Computed values

Si(100)-(2×1) with Cl-saturated dimers (1 Cl on each dimer Si), recoil ejection of Si from the surface, Si kicked along the outward surface normal with 13.44 eV, bonded by 4 Si-Si bonds, 3.15 Å beneath the topmost atom, 1.18 nm² supercell, T = 0 K, single trajectory; r2SCAN molecular dynamics; elevation of Si relative to its starting height at an elapsed time of 203.5 fs: 6.51 Å
protonolysis reaction HfI₄ + HN(CH₃)₂ → Hf(N(CH₃)₂)I3 + HI in the gas phase; PW6B95-D3(BJ)//ωB97X-D3(BJ) (remark: the same calculation in ωB97M-V missed its lab check on activation energies); activation enthalpy at 298 K relative to the separated reactants on the singlet surface: 48.1 kJ/mol
rutile TiO2 (P42/mnm), Sn on Ti's site; DD-RSH-CAM (remark: a charge may not be stable; a further charge may be stable); max. stable charge state q: 1 e
amorphous indium-zinc oxide (5:1 In:Zn), O atom (neighbours In at 2.07 Å (which has 5 O), In at 2.08 Å (5 O), In at 2.08 Å (6 O)), defect-free, melt-quenched sample 6, broadened by 1 eV, energy scale aligned to the experimental peak of ZnO; LAK with a full core hole on r2SCAN geometries (remark: not checked against measurements; a learned potential made the glass); O K-edge XANES peak height (absolute cross section, peak 1 of 4): 1.07 Mb; O K-edge XAS peak cross-section (peak 2 of 4): 0.55 Mb; O K-edge NEXAFS cross section at the 3rd of 4 maxima: 0.68 Mb; oxygen K-edge X-ray absorption cross section at peak 4 of 4: 0.46 Mb
hydrogen interstitial (H_i) in amorphous Ga-Zn oxide with Ga:Zn = 2:1, model 8 (168 atoms/cell); r2SCAN + transition-state theory (remark: a learned potential made the glass; not checked against measurements); H/D isotope effect on diffusivity (DH/DD) at 100 °C: 1.3; H/D isotope effect on diffusivity (DH/DD) at 200 °C: 1.2; H/D isotope effect on diffusivity (DH/DD) at 300 °C: 1.1; H/D isotope effect on diffusivity (DH/DD) at 400 °C: 1.1
loss of one H atom from adsorbed NH₃ to the Ru(0001) surface, leaving NH₂* and H*, at a CH₃ precoverage of 6.9 per nm², periodic surface cell of 1.02 square nanometres; rev-vdW-DF2 (remark: not checked against measurements); ΔE of reaction with adsorbates at infinite separation: 0.21 eV
O3 adsorbed on fluorinated rutile GeO2(110), with 5.6 terminal F and 5.6 bridging F per nm², coverage 0.93 per nm², intact; ωB97M-V//r2SCAN+rVV10 (remark: not checked against measurements; depends on the slab's thickness); adsorption energy E_ads (negative = exothermic): -0.25 eV
amorphous In-Ga-Zn oxide (In:Ga:Zn = 2:1:3), hydroxyl's O at interstitial H (charge +1); DFT-r2SCAN (remark: such values missed their lab check; a learned potential made the glass; some sites include a lasting rearrangement of the glass); mean abs(C_Q) of ¹⁷O over 29 sites: 5.12 MHz; minimum absolute nuclear quadrupole coupling constant C_Q of oxygen-17 among 29 sites: 2.87 MHz; ¹⁷O C_Q magnitude (max of 29 sites): 6.83 MHz; variability (1 SD) in the magnitude of the ¹⁷O QCC (C_Q) across 29 sites: 0.98 MHz; mean abs(C_Q) of ¹⁷O bonded to 2 In and 1 Zn (8 sites): 5.08 MHz; mean ¹⁷O abs(C_Q), 3 sites bonded to 3 In: 5.51 MHz
SiO₂(101) (α-cristobalite, 4.9 single silanols/nm²), band of the symmetric C-H stretch of CH3 bonded to C (mixed with the antisymmetric C-H stretch of CH2 bonded to C and N; 3 modes per cell) at the reacting site after the step O-H* + Hf(NEtMe)4 → O-Hf(NEtMe)3* + HNEtMe, slab model with a cell area of 1.6 nm²; rev-vdW-DF2 (remark: the product may have lower forms); mean bond length ⟨r⟩ of the stretching bonds: 1.103 Å
monoclinic ZrO2 (P21/c), La on Zr's site next to N on O's site, charge +3, spin 1/2, on the O site with 3 Zr at a mean 2.09 Å, about C1 symmetry, nucleus: Zr with 7 O at 2.04 to 2.44 Å, 3.41 Å from the atom with the most spin; r2SCAN on HSE06 geometries (remark: the isotropic part lacks core polarization; in a test radical the isotropic part was over 25% off the all-electron value); ⁹¹Zr anisotropic hyperfine coupling constant b (A∥ = a + 2b): -1.69 MHz
amorphous HfO2 with 6.7 OH per nm², then modified (added HCl: 0.8 per nm²), recoil ejection of Cl from the surface, kick along the outward normal to the Cl atom, which has 1 Cl-Hf bond to the surface and lies 1.27 Å below the highest atom, 1.19 nm² cell at 0 K, one trajectory after a recoil of 6.928 eV; r2SCAN molecular dynamics (remark: a learned potential made the glass); net potential-energy increase ΔEp after 67.2 fs: 3.04 eV
C (Fd3̄m), (N_C–V_C) defect complex, charge 0, spin 1/2, about Cs symmetry, nucleus: C with 4 C at 1.54 to 1.57 Å, 4.4 Å from the atom with the most spin, mean of 2 alike; r2SCAN on HSE06 geometries (remark: may be spin-contaminated); spin density integrated over the atom's Voronoi cell: -0.033 electrons
zincblende ZnS (F4̄3m), migration of the Ge interstitial, path: the lowest for long-range travel, charge 0; DFT-r2SCAN (remark: a rival form or path lies close; not checked against measurements); lowest principal value of the migration dipole tensor, P_saddle − ⟨P_ground⟩ with the ground state averaged over its orientations (positive when it dilates the lattice): -8.0 eV; second-largest eigenvalue of the migration dipole tensor P_sad − ⟨Pgs⟩, ground state averaged over its orientations, positive sign for dilation: -1.7 eV; maximum eigenvalue of the elastic dipole difference P_saddle − ⟨Pgs⟩, with ⟨ ⟩ the average over orientations (positive = expansive): 3.4 eV
InGaZnO₄ (P2/m), (Mg_Zn–N_O) defect complex, cation-ordered structure, O site coordinated by 2 Ga + 2 Zn (mean distance 2.03 Å), total magnetic moment 1 μB for q = 0 and 0 μB for q = -1; HISS (remark: the pair isn't bound at some charges; such barriers missed their lab check, and real ones can be far lower); ΔEb for electron capture, q = 0 (classical, from potential energy curves along the configuration coordinate): 0.00 eV; Marcus activation energy for electron capture by the defect in charge state 0: 0.00 eV; classical barrier to hole trapping by the defect in charge state -1, from configuration-coordinate curves: 0.48 eV; Marcus hole-capture barrier, q = -1: 0.36 eV
reactant complex (RC) of Ir(Me-amd)(CO)₂ + HI → IrH(Me-amd)I(CO)₂, a gas-phase oxidative addition, singlet; Me-amd: N,N'-dimethylacetamidinate; PBE0-D3(BJ)//ωB97X-D3(BJ) (remark: not checked against measurements); enthalpy minus the summed enthalpies of the isolated reactants, all at 298 K: -54.4 kJ/mol
BN (F-43m), Be on B's site next to interstitial H, charge 0, atom: Be with 1 H at 1.40 Å and 3 N at 1.56 to 1.63 Å, part of the defect; r2SCAN ΔSCF (remark: such values missed their lab check, which had only other elements); Be 1s core-level binding energy shift relative to substitutional Be on the B site in charge state -1: 2.02 eV
unpassivated clean In₀.₅Ga₀.₅As(110) surface, reaction Ga(CH3)3(g) → Ga(CH3)2* + CH3* (dissociative adsorption; Ga(CH3)2 goes to the As atom and CH3 to the Ga atom) at two bonded surface atoms (bare Ga and bare As), 1.46 nm² simulation cell; ωB97M-V//r2SCAN+rVV10 (remark: not checked against measurements; one random arrangement of the alloy); pre-reaction adsorption energy, negative when bound: -1.00 eV; ΔE_rxn from the separated reactants to the product: -1.40 eV
polar orthorhombic (Pca21) HfO2 with Ce on 12.5% of the cation sites, clamped to the polar phase's (001) plane at 0% biaxial strain, in its own lowest orientation, one quasi-random Hf28Ce4O64 cell; r2SCAN+rVV10 (remark: not checked against measurements); energy referenced to the polar Pca21 film: 0.0 meV per formula unit
HfZrO₄ (Cmmm), Auᵢ defect; r2SCAN with HSE06 band edges (remark: a lower state may be missing; spin-orbit coupling matters here, and is left out; less sure for a partly filled d or f shell; the carriers may be the host's own; an unsure finite-size correction; a charge may not be stable; the host's gap may be too narrow); ε(+3/+4) − Ev: 0.81 eV; Ec − ε(+3/+4): 4.49 eV
a-InGaZnO (In:Ga:Zn = 1:4:1), Zn atom (bonded to 4 O; 3.86 Å from the defect) at an O vacancy (charge +2; the missing O was bonded to 1 In, 1 Ga and 1 Zn; nearest metals Ga at 2.4 Å, Zn at 2.6 Å, In at 2.6 Å, Ga at 2.8 Å and Ga at 2.9 Å); HSE06 on r2SCAN geometries (remark: such values missed their lab check; a learned potential made the glass); nuclear quadrupole coupling constant C_Q of ⁶⁷Zn: 43.0 MHz
Nb₂N (P3̄1m), migration of the Cd interstitial; RPBE on r2SCAN geometries (remark: not checked against measurements); Em in the (001) plane: 1.48 eV; upper bound on the migration barrier for three-dimensional diffusion: 2.83 eV; solution energy at the highest saddle point, relative to bulk Cd: 8.84 eV
defect complex V_O + 2 H near the heterointerface of an amorphous HfO₂ film on amorphous InGa₃Zn₂O₈, 0.7 Å into the a-InGa₃Zn₂O₈ from interface 1; DFT-HSE06 (remark: one site in one model; the passivant doesn't stay bonded at the defect; this method missed its lab check); 69Ga isotropic hyperfine interaction at the main spin-bearing atom, charge state +3: 1605.5 MHz
OH-terminated amorphous Ta₂O₅ (4.7 OH nm⁻²), O atom (in C4H13N2OTi; bonded to H and Ti; donating an H bond to O) of the adsorbed product of the step O-Ti(NMe2)3* + H2O → O-Ti(NMe2)2(OH)* + HNMe2 (earlier: Ti(NMe2)4 binds at O-H and loses NMe2 as HNMe2), adsorption density 0.79 nm⁻²; r2SCAN ΔSCF on r2SCAN+rVV10 geometries (remark: its lab check passed, but had no case like this; one small patch, and a learned potential made the glass; the surface is metastable, as it has a lower form; the product may have lower forms); EB(O 1s) (adsorbate-free surface E_vac = 0, calibrated to one experimental line): 535.69 eV; O 1s relative binding energy (substrate line set to zero): 0.46 eV; initial-state O 1s chemical shift referenced to the substrate signal: -0.21 eV; core-hole screening contribution to the O 1s BE shift relative to the substrate signal: 0.67 eV
amorphous indium-zinc oxide (1:5 In:Zn), Zn atom (with a share of the trapped electrons; neighbours O at 1.95, 1.95 and 2.07 Å; nearest metal In at 2.68 Å; 1.95 Å from the defect) at an O vacancy (charge 0; the missing O was bonded to 2 In and 2 Zn; nearest metals In at 1.2 Å, Zn at 2.0 Å, In at 2.5 Å, Zn at 2.7 Å and Zn at 3.6 Å); DFT-r2SCAN (remark: not checked against measurements; a learned potential made the glass; with the core hole its sign may differ); initial-state ΔBE(Zn 1s) vs. the Zn mean in the defect-free film: 0.60 eV; initial-state chemical shift of the Zn 1s XPS binding energy from the same atom's defect-free value: 0.78 eV
a single W adatom at a close-packed step of Rh(100); DFT-PBEsol (remark: the adatom is metastable, as it's lower once it enters or rearranges the surface); first-neighbor distance to Rh at the foot of the step: 2.40 Å; Bader charge at the step's foot: 0.84 e; size of the Hirshfeld local spin moment at the step foot: 0.00 μB
reaction IrCl3* → IrCl2* + Cl* on Si-terminated IrSi(011) (axes b < a < c) precovered with 3.8 N(CH3)2 per nm², periodic surface cell of 1.57 square nanometres; r2SCAN+rVV10//rev-vdW-DF2 (remark: the same calculation in rev-vdW-DF2 missed its lab check on clean surfaces' barriers; the layer rearranges into a higher form than its reference, and a lower one may exist; an adsorbed state may be short-lived; it may split as it lands; the saddle has no imaginary mode on a rigid slab; an earlier saddle may be higher); energy barrier for the surface reaction from the adsorbed initial state: 0.04 eV
HfSiO4 (I41/amd), F on O's site next to N on O's site, charge -1, spin 1/2, about Cs symmetry, nucleus: N with 1 Si at 1.63 Å and 2 Hf at 2.06 to 2.08 Å, part of the defect, 1.63 Å from the atom with the most spin; DFT-HSE06 (remark: this charge is never the stable one); ¹⁴N principal hyperfine coupling constant (smallest in magnitude): 17.0 MHz; principal component of A(¹⁴N) with the second-largest magnitude: 17.4 MHz; A(¹⁴N) principal value (largest in magnitude): 28.6 MHz; core polarisation term of the ¹⁴N isotropic HFCC: -3.11 MHz
the reaction Pt(MeCp)(CH3)2* → Pt(MeCp)(CH3)* + CH3* on Si-terminated PtSi(011) (axes b < a < c); optB88-vdW//rev-vdW-DF2 (remark: the same calculation in rev-vdW-DF2 missed its lab check); energy barrier for the surface reaction from the adsorbed initial state: 0.63 eV
gaseous BPhCl2, name: dichloro(phenyl)borane; PBE0-D3(BJ)//ωB97X-D3(BJ) (remark: not checked against measurements); vertical ionisation energy (VIE): 9.46 eV; adiabatic ionization potential: 9.21 eV; vertical EA: 0.64 eV; EA_adiab: 0.85 eV; anion VDE: 0.98 eV
interstitial H near the GeO₂/Ge(001) interface, distance to interface 2 = 0.3 Å, in a-GeO₂, CN(O) = 1 at q = +1, CN(O) = 1 at q = -1; DFT-r2SCAN (remark: one site in one model; one charge is only metastable; the H stays a proton, with its electrons on the stack's own atoms; the same calculation in HSE06 missed its lab check); ε(+1/0) − E_VBM, Ge: 0.61 eV
hexagonal La₂O₃, (Al_La–N_O) defect complex, charge +2, spin 1/2, on the O site with 4 La at a mean 2.39 Å, about C1 symmetry, nucleus: Al with 3 O at 1.78 Å and 1 N at 1.94 Å, part of the defect, 1.94 Å from the atom with the most spin; PBEsol on HSE06 geometries; ²⁷Al quadrupolar coupling constant: -8.95 MHz; spin density integrated over the atom's Voronoi cell: 0.007 electrons
As₂Se₃ glass, reaction As-Se + NH3 → As-NH2 + H-Se of one molecule with one As-Se bond, in the reactant complex for cleavage of one typical As–Se bond (length 2.5 Å, As–Se–As angle 88°, As center bound to 3 Se, departing Se to 2 As); r2SCAN+rVV10 (remark: a learned potential made the glass); q_Bader(attacked As): 0.83 e; net atomic charge of the leaving Se from Bader analysis: -0.40 e; Bader charge on the N atom of the molecule: -1.26 e; QTAIM charge of the transferred H atom: 0.49 e